Simulation summary

Formula; System; Theory; Remark; Shortest Br-Mo distance (adsorbate Br, surface Mo) [Å]
Br adatom on Mo(110) already carrying 8.9 C atoms/nm²; 1.12 nm² cell; rev-vdW-DF2; "the surface itself rearranges; the layer rearranges into a lower form than its reference; the layer has a lower arrangement that the search missed; may include a further rebuilding of the surface"; 2.62